{"formula": "electron-impact ion-pair formation from gas-phase RuOF₃ giving RuOF₂⁺ and F⁻", "xc": "ωB97M-V//ωB97X-D3(BJ)", "remark": "not checked against measurements; a ground state's spin is unsure", "thermochemical threshold energy at 0 K [eV]": 10.46}
{"formula": "gas-phase dissociative electron attachment e⁻ + RuCp(CO) → Ru(CO)⁻ + Cp", "xc": "PBE0-D3(BJ)//ωB97X-D3(BJ)", "remark": "not checked against measurements", "thermochemical threshold energy at 0 K [eV]": 2.44}
{"formula": "dissociative electron ionisation of an isolated SbCl₂Br molecule giving neutral SbClBr, Cl⁺ and 2 outgoing electrons", "xc": "B2GP-PLYP-D3(BJ)//ωB97X-D3(BJ)", "remark": "not checked against measurements", "thermochemical threshold energy at 0 K [eV]": 16.17}
{"formula": "electron-impact ion-pair formation from gas-phase OsI₄ giving OsI₃⁺ and I⁻", "xc": "CCSD(T)//ωB97X-D3(BJ)", "remark": "not checked against measurements", "thermochemical threshold energy at 0 K [eV]": 7.03}